Computed values

In4Sb3N (P-43m)
functional: r²SCAN
bulk modulus: 54 GPa

CoAl31Bi16Sb16 (C2)
functional: r2SCAN+rVV10
bulk modulus: 52 GPa